Calculations on a near-interface V_N–H complex for h-BN on single-layer MoS2 (1.8 Å into the h-BN from interface 1) with HISS (remark: one site in one model; a metastable level in HSE06; includes a wider rearrangement of the stack; its depth differs with its charge; the same calculation in HSE06 missed its lab check) yield a (+2/+1) charge transition level above the VBM of monolayer MoS2 of 1.49 eV and a (+1/0) charge transition level above the VBM of monolayer MoS2 of 0.71 eV.

With HISS, we obtain for near-interface V_O, amorphous Al2O3 on 1L MoS2 (3.8 Å into the amorphous Al2O3 from interface 2, at a site bonded to 3 Al) (remark: one site in one model; one charge is only metastable; not converged with the cell's size; the same calculation in HSE06 missed its lab check) a (+1/0) charge transition level above the VBM of monolayer MoS2 of 2.83 eV.

With TASK, we obtain for S replacing O near the interface of amorphous HfO2 on a single MoS2 layer (1.2 Å into the amorphous HfO2 from interface 1, at a site bonded to 3 Hf) (remark: one site in one model; a metastable level in HSE06; the glass itself may hold the carrier; includes a wider rearrangement of the stack; not converged with the cell's size; the same calculation in HSE06 missed its lab check) a (+3/+2) charge transition level above the VBM of monolayer MoS2 of 0.07 eV.

Calculations on an O vacancy with added N near the interface of amorphous SiO2 on monolayer MoS2 (1.8 Å into the amorphous SiO2 from interface 1) with HISS (remark: one site in one model; the same calculation in HSE06 missed its lab check) yield a (0/-1) charge transition level above the VBM of monolayer MoS2 of 1.28 eV.